| Crystal | System | Method | Mean distance to the nearest neighbour [Å] | Height between the outermost atoms [Å] | Shortest distance from O to its first shell of neighbours [Å] | Longest distance from O to its first shell of neighbours [Å] |
|---|---|---|---|---|---|---|
| SnCuO2 | 2D form, +2.4% in-plane uniaxial strain perpendicular to the shortest lattice vector, other dimensions fixed | PBE | 2.040 | 1.497 | 1.956 | 1.994 |